Compound  Space group  Case  Functional  Remark  Result
La3Mg2Sb3O14  R-3m  -  r²SCAN  -  calculated band gap 3.66 eV
Cd3O2S  Cc  electrons  HSE06+SOC  -  Seebeck coefficient at 600 K (doping 1e+18 per cm³) -346 μV/K; Seebeck coefficient at 600 K (doping 1e+19 per cm³) -165 μV/K; Seebeck coefficient at 600 K (doping 1e+20 per cm³) -52 μV/K
rhombohedral RbNdTe₂  R3̄m  at T = 300 K  r²SCAN+rVV10  -  median free path (heat carriers) 16 nm; median speed (heat carriers) 1.5 km/s; median lifetime (heat carriers) 10 ps
cubic Mg₆MnS₈  Fm3̄m  -  r²SCAN  without LO-TO splitting  highest zone-center phonon frequency 373 cm⁻¹
tetragonal NdHO  P4/nmm  -  r²SCAN  -  highest phonon frequency 1134 cm-1; highest longitudinal phonon frequency at gamma 1126 cm-1; mean phonon frequency 478 cm-1; Debye temperature of the mean phonon frequency 917 K; widest phonon gap 186 cm-1; zero point energy 88.9 meV/atom
tetragonal LaBi₂O₄F  P4/mmm  -  r²SCAN  has imaginary modes; without LO-TO splitting  highest zone-center phonon frequency 532 cm⁻¹
orthorhombic BiZnInS₄  Imma  at T = 300 K  r²SCAN  -  median free path (heat carriers) 80 nm; median speed (heat carriers) 2.1 km/s; median lifetime (heat carriers) 35 ps
orthorhombic AgGaSeS  I2₁2₁2₁  valence-band holes  HSE06+SOC  -  Seebeck coefficient at 600 K (doping 1e+18 per cm³) 672 μV/K; Seebeck coefficient at 600 K (doping 1e+19 per cm³) 476 μV/K; Seebeck coefficient at 600 K (doping 1e+20 per cm³) 290 μV/K; Seebeck coefficient at 600 K (doping 1e+21 per cm³) 140 μV/K